## V2WCr in No. 71
DFT-r2SCAN results
volume: 13.4 Å³/atom

## NiAuBi4 in No. 15
r²SCAN+rVV10 results
volume: 25.3 Å³/atom

## V6MoAl in No. 38
DFT-r2SCAN results
volume: 13.7 Å³/atom

## K2ZnSnF6 in No. 148
DFT-r2SCAN results
volume: 16.0 Å³/atom

## ZnSiP in C2/m
DFT-r2SCAN results
volume: 19.0 Å³/atom

## Ti5NbGa4 in No. 123
DFT-r2SCAN results
volume: 16.1 Å³/atom

## Sr2Mg2Cu in No. 15
DFT-r2SCAN results
volume: 30.5 Å³/atom

## elpasolite Rb2NaGdF6
DFT-r2SCAN results
volume: 17.7 Å³/atom